First-principles data

Q: What does r²SCAN give for Ca3GeS5 in Cmc2_1, No. 36?
A: The density is 2.85 g/cm³ and the cohesive energy is 4.45 eV/atom.

Q: What does r²SCAN give for Ca2MgI6 in P-31m, No. 162?
A: The density is 4.17 g/cm³, the energy above competing phases is 75 meV/atom and the cohesive energy is 3.07 eV/atom.

Task: estimate the r²SCAN+U result for AcCoO3 in Pm-3m, No. 221.
Answer: density 9.20 g/cm³, energy above competing phases -64 meV/atom and states at Fermi level 0.11 per eV per atom

Task: estimate the r²SCAN+rVV10 result for Sc2SbTe3 in Cm.
Answer: density 5.50 g/cm³, energy above competing phases 22 meV/atom and states at Fermi level 0.16 per eV per atom